Simulation summary

[r2SCAN+rVV10 with HSE06 band edges] Rh(111) on ZrO2(111) (baddeleyite structure): Schottky barrier height for electrons = 1.91 eV
[r2SCAN+rVV10 with HSE06 band edges] R-3 Ba2BiSbO6(10-11)/Pmc21 AlGaN2(010) [wurtzite (10-10)] heterojunction: valence-band offset (Ba2BiSbO6 minus AlGaN2) = 0.631 eV, conduction-band offset (Ba2BiSbO6 minus AlGaN2) = -1.06 eV
[r2SCAN] ThGdKTe6 (space group Imm2): bulk modulus = 25 GPa
[r2SCAN+rVV10 with HSE06 band edges] Mo(110)–ML InSe interface (remark: the sheet didn't stay whole; this method failed a lab check: a barrier's change between two contacts, against spectra): Schottky barrier height for electrons = 0.947 eV, Schottky barrier height for holes = 1.47 eV
[r2SCAN+rVV10] Pm-3m YbIn(100) on Fm-3m Cu(100), fit 3: work of separation = 2.64 J m-2, shortest film–substrate distance = 2.95 Å, contact potential difference V_CPD = -1.43 eV
[r2SCAN with HSE06 band edges] Co on amorphous SiO2 (remark: a learned potential made the glass; doubtful): Schottky barrier height for holes = 5.00 eV
[r2SCAN+rVV10] Im-3m Mo(110)/I222 Ag2BaSnSe4(100) interface (remark: this method failed a lab check: work of separation): work of separation = 2.19 J m-2
[r2SCAN+rVV10] Pna21 CdP2(010)/P212121 BaSiO3(001) interface: work of separation = 0.470 J m-2, shortest film–substrate distance = 2.17 Å, interfacial dipole shift = 1.37 eV
[r2SCAN+rVV10 with HSE06 band edges] P-3m1 BaMg2P2(0001)/P-421m BaSe3(100) heterojunction, lattice match 2: valence-band offset (BaMg2P2 minus BaSe3) = 0.653 eV, conduction-band offset (BaMg2P2 minus BaSe3) = 0.553 eV
[r2SCAN+rVV10] Y2Hf2O5Se2 (space group I4/mmm): interfacial adhesion work W_adh with Ag(111) at the r²SCAN+rVV10 level = 0.61 J m-2, γ_int with Ag(111) (r²SCAN+rVV10) = 0.98 J m-2, wetting ratio with the silver (111) surface calculated using r2SCAN with the rVV10 van der Waals correction = 0.26
[r2SCAN+rVV10] P4/mmm FePt(001) on F-43m TiPtGe(100) (remark: this method failed a lab check: work of separation): work of separation = 3.38 J m-2
[r2SCAN+rVV10] Pnna BiNbO4(010)/P2/c YTaO4(001) interface: work of separation = 0.424 J m-2, shortest film–substrate distance = 2.69 Å, interfacial dipole shift = -0.309 eV
[HSE06 + SOC] Cd0.0625Mg0.9375Se0.6875Te0.3125/AlSb, (110) orientation, at the in-plane lattice constant of InAs (remark: this method failed a lab check: barrier for electrons): conduction-band offset (AlSb minus Cd0.0625Mg0.9375Se0.6875Te0.3125) = 0.310 eV
[r2SCAN+rVV10] P6/mmm YSi2(11-20)/Pmn21 Ag3PSe4(010) interface (remark: this method failed a lab check: work of separation): work of separation = 1.03 J m-2
[r2SCAN+rVV10] P-3m1 Sb2Te(0001)/Pbcn BiVO4(010) interface: shortest film–substrate distance = 3.00 Å, interfacial dipole shift = -0.704 eV
[r2SCAN+rVV10] P-3m1 TiS2(0001)/R-3m B6O(10-11) interface: work of separation = 1.55 J m-2, shortest film–substrate distance = 1.89 Å, interfacial dipole shift = 0.432 eV